Calculated properties

- Er-doped polar orthorhombic HfO2 (Pca2₁) with Er on 6.25% of cation sites and charge-compensating vacancies on 1.56% of O sites, (001) thin film, in-plane biaxial strain +2%, one Hf30Er2O63 quasirandom supercell, homogeneous ferroelectric switching along the polar/spacer layer-exchange path: r2SCAN+rVV10 (remark: not checked against measurements) ΔE between final and initial polarization states, E_final − E_initial, with dopants kept on their original sites 8.7 meV per formula unit, Psp (half the switching charge along c) 42.2 μC cm⁻²
- one S atom on free-standing graphene with a 21.8° tilt boundary of pentagons and heptagons, where it lands: r2SCAN+rVV10 distance along the surface normal from the sheet mid-plane 2.04 Å, atoms-in-molecules (Bader) charge of the sulfur atom -0.11 e, local moment of S in the PAW sphere 0.00 μ_B, nearest-neighbor distance from guest S to sheet C 1.90 Å, displacement of the most displaced sheet atom 0.67 Å, total magnetic moment 0.00 μ_B
- 4H-SiC in No. 186, beryllium-for-carbon substitution (Be_C), 4H polytype, charge +1, spin 3/2, on the quasi-cubic site of C, about C3v symmetry, nucleus: C with 4 Si at 1.85 to 1.90 Å, 3.09 Å from the atom with the most spin, mean of 3 alike: PBEsol on HSE06 geometries (remark: this charge is never the stable one) ¹³C isotropic hyperfine parameter a_iso 5.79 MHz, anisotropic ¹³C HFC A_aniso (A∥ = A_iso + 2A_aniso) 2.14 MHz, N↑ − N↓ in the atom's Voronoi cell 0.065 electrons
- pristine (10-10)-oriented slab of wurtzite-phase ZnO, surface O atom (bonded to 3 Zn, and to Ge of the adsorbate; level with the adsorbate-free surface's top heavy atom) beside reacted GeH4 (split into GeH3 (on O) and H (on Zn)), adsorbate coverage of 0.75 per nm²: r2SCAN on r2SCAN+rVV10 geometries (remark: other products may be lower) ground-state q_Bader(O) -1.28 e, net Bader charge of the core-ionized oxygen atom, core-hole charge included -0.81 e
- amorphous phase of HfAl2O5, one H2 molecule, at one cell's bottleneck, in a ring of 3 Al, 2 Hf and 5 O atoms, centred 1.59 Å from the nearest atom of the undisturbed glass, closest contact H to O 1.93 Å: r2SCAN+rVV10 (remark: a learned potential made the glass; bonds of the glass change; for the intact gas, which may also react with the glass) length of the diffusive jump over the energy barrier 3.0 Å, Δr_max of the glass atoms (initial to final state of the jump) 0.3 Å, activation energy for that single hop out of the shallower well (coarser computational settings) 0.87 eV, activation energy for that single hop out of the deeper well (coarser computational settings) 1.12 eV
- non-crystalline Ga-Zn oxide of metal composition Ga:Zn = 1:5, Ga atom (with a share of the trapped electrons; neighbours O at 1.91, 1.93 and 1.94 Å; nearest metal Zn at 2.54 Å; 1.44 Å from the defect) at an O vacancy with one H 2.1 Å away (charge -1; as H on metal; the missing O was bonded to 1 Ga and 2 Zn; the metals nearest to the vacant site are Ga at 1.4 Å, Zn at 1.7 Å, Zn at 1.7 Å, Zn at 2.9 Å and Ga at 3.2 Å): HSE06 ΔSCF on r2SCAN geometries (remark: not checked against measurements; a learned potential made the glass; metals trap two of the electrons, and in HSE06 such forms are almost never as stable as charge +1; without the cell's charged background, about 0.2 eV higher per unit of positive charge) Ga 2p XPS binding energy shift vs. the mean over Ga atoms in the defect-free film -0.40 eV
- gas-phase formation of Mo(SiCl3)I3 and HI from MoI4 and SiHCl3 by silylation: transition-state theory with Eckart tunneling on PBE0-D3(BJ)//ωB97X-D3(BJ) (ωB97X-V for some structures) (remark: not checked against measurements) log10 k at 100 °C (high-pressure limit, k in cm³ molecule⁻¹ s⁻¹) -29.1, log10 k at 200 °C (high-pressure limit, k in cm³ molecule⁻¹ s⁻¹) -26.0, log10 k at 300 °C (high-pressure limit, k in cm³ molecule⁻¹ s⁻¹) -24.0, log10 k at 400 °C (high-pressure limit, k in cm³ molecule⁻¹ s⁻¹) -22.5
- PdSi in No. 62, free-standing [001] NW (diameter 0.43 nm), 6 atoms per unit cell, composition Pd3Si3, T = 300 K, transport along the wire axis: PBEsol + non-self-consistent spin-orbit coupling on rescaled r2SCAN geometries (remark: not checked against measurements; partly reconstructed from the ideal cut; gapped, so only thermal carriers conduct and the value is very unsure) conductance in the ballistic limit 0.0001 G₀, specific ballistic conductance Gb/A 0.000 ×10¹⁵ S/m², ratio of ballistic conductance per cross-sectional area to that of the bulk 0.0001, conductivity relative to bulk at the same constant relaxation time 0.000
- Cl-covered ZrN(100) at a coverage of 7.2 Cl atoms/nm², starting from the clean surface, reaction Cl(g) → Cl(surface), 0.84 nm² surface cell: r2SCAN+rVV10 (remark: not checked against measurements) mean reaction energy between zero coverage and this coverage -4.40 eV
- reaction Ni(EtCp)2* → Ni(EtCp)* + (EtCp)* on Ni/Si-terminated NiSi(010) (axes b < a < c): rev-vdW-DF2 (remark: this method missed its lab check; DFT didn't follow the whole path) ETS − EIS, with the adsorbed reactant as initial state 1.26 eV, apparent activation barrier, referenced to the gas-phase reactant -1.13 eV
- amorphous 1:1:2 indium-gallium-zinc oxide, Ga atom (bonded to 4 O; 3.84 Å from the defect) at interstitial H (charge -1; as a hydroxyl; nearest metals Zn at 2.5 Å, Zn at 2.6 Å, Ga at 2.7 Å, In at 2.9 Å and Zn at 3.0 Å): r2SCAN meta-GGA (remark: not checked against measurements; a learned potential made the glass; metals trap two of the electrons, and in HSE06 such forms are almost never as stable as charge +1; includes a lasting rearrangement of the glass; without the cell's charged background, about 0.2 eV higher per unit of positive charge; with the core hole its sign may differ) initial-state ΔBE(Ga 1s) vs. the Ga mean in the defect-free film 0.08 eV, initial-state Ga 1s core-level binding energy shift relative to the same atom in the defect-free structure -0.05 eV
- tetragonal HfO2, cobalt-for-hafnium substitution (Co_Hf): r2SCAN meta-GGA number of unpaired electrons in the +6 charge state 3, number of unpaired electrons in the +4 charge state 1, number of unpaired electrons in the -1 charge state 4, number of unpaired electrons in the -2 charge state 3, number of unpaired electrons in the -4 charge state 1
- bixbyite In2O3 in No. 206, zinc–nitrogen defect pair (Zn_In–N_O), charge +3, spin 1/2, on the In site with 6 O at a mean 2.19 Å, about C1 symmetry, nucleus: In with 6 O at 2.11 to 2.29 Å, 3.1 Å from the atom with the most spin: DD-PBE0 on HSE06 geometries indium-115 quadrupole coupling constant eQV_zz/h 203 MHz, N↑ − N↓ in the atom's Voronoi cell 0.007 electrons
- clean Ge(001)-(2×1) apart from the reaction site, reaction BCl* → B* + Cl* (decomposition of an adsorbed fragment; the group's Cl moves to a surface Ge atom that is bonded to its site) bridging neighbouring atoms of two dimers in one row (Ge and Ge), 2.56 nm² surface cell: rev-vdW-DF2//r2SCAN+rVV10 (remark: r2SCAN+rVV10 missed its lab check on barriers; the reference surface relaxed to a lower form; the surface rearranged as it relaxed) reaction barrier 1.40 eV, activation energy of the reverse reaction 0.79 eV
- SiH3CH3(ads) → CH3(ads) + SiH3(ads) on Si-terminated MoSi2(112) (tetragonal phase) precovered with 19.4×10¹⁴ Mo atoms/cm², surface cell area 1.24 nm²: harmonic transition-state theory on r2SCAN+rVV10//rev-vdW-DF2 (remark: the same calculation in rev-vdW-DF2 missed its lab check on clean surfaces' barriers; an adsorbed state may be short-lived; it may split as it lands) base-10 logarithm of the forward reaction rate constant in s⁻¹ at 200 °C 9.2, base-10 logarithm of the forward reaction rate constant in s⁻¹ at 300 °C 9.7, base-10 logarithm of the forward reaction rate constant in s⁻¹ at 400 °C 10.1
- gas-phase dissociative electron attachment e⁻ + RhCp(NH3) → Rh(NH3) + Cp⁻: CCSD(T)//ωB97X-D3(BJ) (remark: not checked against measurements; spin-contaminated) thermochemical threshold at 0 K 1.83 eV